Computed values

1. CaSc(BO3)2 (space group #148): HSE06 hybrid DFT magnitude of the largest O magnetic moment within atomic spheres 0.12 Bohr magnetons
2. Pt2RhGa (space group #69): r2SCAN meta-GGA L* value 83, colour parameter a* -1, CIE 1976 b* coordinate -1, chroma (C*ab) 1
3. Na2Sc2PaSe6 (space group #12): r2SCAN+rVV10 formation energy from the elements -1.76 eV/atom
4. Rb3Sc3PaS8 (space group #166): r2SCAN+rVV10 unsigned on-site spin magnetic moment (Pa, w/ SOC) 0.75 Bohr magnetons, total spin moment (SOC included) 0.92 μB per formula unit